Computed values

wurtzite ZnO(10-10) fluorinated to 11.9 F/nm², Cl atom (in BCl2; bonded to B; one of 2 alike) of reacted BCl3 (split into BCl2 (on O) and Cl (on Zn)), coverage 0.75 per nm² by PBEsol ΔSCF on r2SCAN+rVV10 geometries (remark: not checked against measurements; the surface is metastable, as it has a lower form; other products may be lower) → chemical shift ΔE_b of the chlorine 2p3/2 binding energy relative to chlorine bonded to boron in BCl3 vapour -0.65 eV
SiH3SiHSiH3 adsorbed on Si-terminated TaSi2(10-12) precovered with 7.9 Br per nm², 1.53 nm² cell by r2SCAN+rVV10//rev-vdW-DF2 (remark: the same calculation in rev-vdW-DF2 missed its lab check on clean surfaces; the surface itself rearranges; an adsorbed state may be short-lived; the layer has a lower arrangement that the search missed; may include a further rebuilding of the surface) → reaction energy of formation from gaseous SiH4 and gaseous H2 0.63 eV
a-In-Ga-O (cation ratio In:Ga = 1:5), O atom (bonded to 3 Ga; 2.44 Å from the defect) at an O vacancy holding two H (charge +2; as one H on metal and a hydroxyl; the missing O was bonded to 3 Ga; nearest metals Ga at 1.9 Å, Ga at 2.2 Å, Ga at 2.3 Å, In at 3.5 Å and Ga at 3.7 Å) by LAK on r2SCAN geometries (remark: such values missed their lab check; a learned potential made the glass) → ¹⁷O quadrupole coupling C_Q (eQV_zz/h) 4.36 MHz
alpha-quartz germanium dioxide in #152, fluorine–fluorine defect pair (F_O–F_O), charge -1, spin 1/2, about C1 symmetry by PBEsol on HSE06 geometries (remark: this charge is never the stable one) → total fluorine spin population 0.05 electrons, total germanium spin population 0.58 electrons, total oxygen spin population 0.36 electrons
zinc-blende InP in F-43m, Ag on In's site, net spin 2 μB at charge 0 and 1 μB at charge -1 by DD-r2SCAN (remark: such values missed their lab check) → photoluminescence linewidth at 0 K for recombination of a conduction-band electron with the defect in charge state 0 0.11 eV, PL band width W(0 K) for hole capture by the -1 state 0.10 eV
Al3Y in #194, chemical (antisite) disorder, long-range order parameter 0.75, where 1 is ordered and 0 random, atoms at rest, averaged over directions by LDA + Kubo-Greenwood on PBEsol geometries (remark: not checked against measurements; the lattice partly rebuilt itself on relaxing) → residual (zero-temperature) resistivity 103 micro-ohm cm
V_N–H complex near the Si(001)/Si2N2O interface, 0.2 Å into the Si from interface 1 by TASK (remark: one site in one model; one charge is only metastable; the passivant doesn't stay bonded at the defect; includes a wider rearrangement of the stack; its depth differs with its charge; the same calculation in HSE06 missed its lab check) → ε(+2/+1) − E_VBM, Si -0.45 eV
MgZnO2 in Pmc21, Li on Mg's site, an ordered alloy by r2SCAN with HSE06 band edges + a polaron self-interaction correction (remark: this method missed its lab check on levels) → zero-phonon line (ZPL) for electron capture at q = 0 2.66 eV, relaxation energy for electron capture in charge state 0 0.83 eV, average phonon energy for electron capture in charge state 0 54 meV, lower bound on the HR factor for electron capture at charge 0 15.2, classical barrier height E_b for radiationless electron capture at defect charge 0 1.01 eV, photoluminescence linewidth at 300 K for recombination of a conduction-band electron with the defect in charge state 0 0.56 eV
tantalum (Ta) in #136, carbon interstitial migration, in the slowest direction, nearly isotropic by PBEsol + harmonic transition-state theory on rescaled r2SCAN geometries and vibrations (remark: the same calculation in r2SCAN missed its lab check on diffusivities) → base-10 logarithm of the diffusivity D (m²/s) at 100 °C -19.8, base-10 logarithm of the diffusivity D (m²/s) at 400 °C -13.6, base-10 logarithm of the diffusivity D (m²/s) at 800 °C -10.9, diffusion activation energy Q (from the slope of the Arrhenius plot at 400 °C) 0.99 eV, log10 D_0 (D_0 in m²/s, T = 400 °C) -6.2
normal Si-N bond near the interface of a nitrided SiO2 layer on the polar faces of 4H-SiC, 0.3 Å into the amorphous SiO2 from interface 1, the Si face, (0001), of 4H-SiC against nitrided SiO2, total charge 0, reaction: among the atoms of Si-N + HCl, a step that breaks Si-C and Cl-H and forms Si-Cl, Si-C and N-H by RPBE + transition-state theory with a kT/h prefactor (remark: one path at one site in one model; a more direct path may be much lower; more than one step, with one saddle converged; the reactants have a lower arrangement; not checked against measurements) → order of magnitude, log10(k/s⁻¹), of the forward rate with zero-point vibrational energy correction at 125 °C 9.0, order of magnitude, log10(k/s⁻¹), of the forward rate with zero-point vibrational energy correction at 400 °C 10.8
substitutional Sc impurity at a lattice site 2.2 Å beneath the (110) surface of Nb by BEEF-vdW on rescaled rev-vdW-DF2 geometries (remark: the same calculation in rev-vdW-DF2 missed its lab check on pure metals) → formation energy of substitutional Sc on the Nb site (referenced to the elemental solids) 0.64 eV, energy of segregation from the corresponding site 4.6 Å deep to this site (negative if favorable) 0.05 eV
interstitial H near the interfaces of Hf0.5Zr0.5O2 over SiO2 on Si(001), 1.7 Å into the amorphous SiO2 from interface 2, the first interface of SiO2 with Hf0.5Zr0.5O2, bonded to 1 O at charge +1, bonded to 2 Hf at charge -1 by HSE06 (remark: one site in one model; its depth differs with its charge; this method missed its lab check) → effective correlation energy U (negative for negative-U behavior), charge state 0 -4.54 eV
Mo(110)/wz-Al0.67Sc0.33N(0001)/Mo(110) heterostructure under short-circuit conditions, 8 cation planes thick, ordered alloy with zigzag chains of the rarer cation, bcc Mo strained to fit the film, single domain, with 1/3 F added for each outermost cation at its top interface, polarized away from the top interface, at the interface that the polarization points away from by r2SCAN+rVV10 (remark: not checked against measurements; an interface reacted) → Sc(film)–Mo(electrode) contacts per unit interface area 14.5 per nm², minimum d(Sc–Mo) across the interface (film Sc, electrode Mo) 2.86 Å, average contact length d_avg from scandium in the film to molybdenum in the electrode 3.25 Å
gaseous Cu(NH2), name: amidocopper by binary-encounter-Bethe (BEB) theory on G0W0 levels//ωB97X-D3(BJ) (remark: not checked against measurements) → total ionisation cross section σ_ion for 70 eV electrons 6.95 Å², total ionisation cross section σ_ion for 100 eV electrons 7.17 Å², total ionisation cross section σ_ion for 200 eV electrons 6.52 Å², total ionisation cross section σ_ion for 500 eV electrons 4.48 Å², total ionisation cross section σ_ion for 1000 eV electrons 2.93 Å²
fluorinated α-Al2O3(0001), with 10.2 F per nm², reaction Al(NMe3)* + 3 F* → Al vacancy + AlF3(NMe3)(g) at a top Al atom (originally bonded to 3 F and 3 O), in a rebuilt form of the surface, 1.37 nm² cell by rev-vdW-DF2//r2SCAN+rVV10 (remark: not checked against measurements; a state may be metastable; the surface has many rebuilt forms, and lower ones may exist) → E_des of the etch product 3.80 eV
the aqueous cleavage of the Si-O bond of SiF3-OTi(OH)3 (a cluster model of a silicate of Ti) by OH⁻, 3 further explicit waters, etchant at 1 mol/L, associative path by LC-ωPBE-D3(BJ)/SMD//B3LYP-D4 (remark: this method missed its lab check; the metal has fewer neighbors than in many solids, so may react far more easily than its film; the metal may hold too few waters; forms with a further bridge, which can be much lower, were left out) → Gibbs free energy of activation ΔG‡ at 25 °C for the greatest climb from the reactants or any previously reached minimum 55.6 kJ mol⁻¹, log₁₀(k_TST/s⁻¹) per bond (25 °C, [etchant] = 1 M) 3.0